Within PBEsol, ordered Sn<sub>0.25</sub>Ge<sub>0.75</sub> in R3m (+1% biaxial strain in the (11-20) plane) is found to have a mean atomic volume of 26 Å^3/atom.